Computed values

## Sc6Mg2C [Fm-3m], V_Mg[0], 36-atom cell, from the pure elements
GGA-PBEsol results
formation energy: 2.18 eV

## Mg5Ag6Al [C2/m], neutral Al-on-Ag antisite (next to 6 Ag, 1 Al and 7 Mg), 24-atom cell, from the pure elements
r²SCAN+D3(BJ)-ATM results
formation energy: 0.68 eV

## Ti5Si3 [I4/mcm], V_Ti[0] (14-fold site), 32-atom cell, Si-rich
GGA-PBEsol results
formation energy: 1.88 eV

## Au3Nb13 [Pmmm], Au_Nb[0] (site 3 of 6), 32-atom cell, Nb-rich
HSE results
remark: doubtful: it includes the strain energy of another functional's geometry
formation energy: 0.76 eV

## Sn2Ge3 [I41], neutral Ge-on-Sn antisite, 30-atom cell, Sn-rich
r²SCAN results
formation energy: -0.07 eV

## Nb4SnC2S [P-6m2], neutral Sn vacancy, 32-atom cell, from the pure elements
HSE results
remark: doubtful: it includes the strain energy of another functional's geometry
formation energy: 1.71 eV

## LaCa6Te8 [I4/mmm], V_Ca[0], 30-atom cell, from the pure elements
r²SCAN results
formation energy: 6.09 eV

## GaNiSc2 [P4/mmm], V_Ga[0], 32-atom cell, from the pure elements
r²SCAN+rVV10 results
formation energy: 1.80 eV